First-principles data

LDA gives ScSb [No. 194] (started as wurtzite) a computed band gap Eg of 0.0 eV.